DFT results

We ran rev-vdW-DF2 on the reaction Ti(N(CH3)2)2(NH3)Cl* → Ti(N(CH3)2)2(NH3)* + Cl* on N/Ti-terminated TiN(100) and found that its Ti-Cl distance in the transition state (breaking bond) is 3.89 Å, its magnitude of the transition state's imaginary frequency (rigid slab) is 44 cm-1, its net Bader charge on the adsorbate in the transition state is -0.31 e and its zero-point correction to the forward barrier is -0.03 eV.
When Ti(CH$_{3}$)Cl$_{2}$* → Ti(CH$_{3}$)Cl* + Cl* on the Si-terminated C54-TiSi$_{2}$(111) surface is calculated with rev-vdW-DF2, the Ti-Cl distance in the transition state (breaking bond) is 3.38 Å, the magnitude of the transition state's imaginary frequency (rigid slab) is 65 cm-1, the net Bader charge on the adsorbate in the transition state is -0.47 e and the zero-point correction to the forward barrier is -0.01 eV.
We ran rev-vdW-DF2 on the reaction TiCpCl3* + Al* → TiCpCl2* + AlCl* on Al-terminated γ-TiAl(110) and found that its Ti-Cl distance in the transition state (breaking bond) is 2.45 Å, its Cl-Al distance in the transition state (forming bond) is 2.62 Å, its magnitude of the transition state's imaginary frequency (rigid slab) is 42 cm-1, its net Bader charge on the adsorbate in the transition state is -0.96 e and its zero-point correction to the forward barrier is -0.01 eV.
We ran rev-vdW-DF2 on the reaction Al(CH$_{3}$)$_{2}$* + TiCl$_{4}$* → Al(CH$_{3}$)$_{2}$Cl* + TiCl$_{3}$* on the Al-terminated Al$_{3}$Ti(110) surface (remark: further bonds break past the saddle) and found that its Ti-Cl distance in the transition state (breaking bond) is 3.51 Å, its Al-Cl distance in the transition state (forming bond) is 2.60 Å, its magnitude of the transition state's imaginary frequency (rigid slab) is 66 cm-1, its net Bader charge on the adsorbate in the transition state is -1.75 e and its zero-point correction to the forward barrier is -0.01 eV.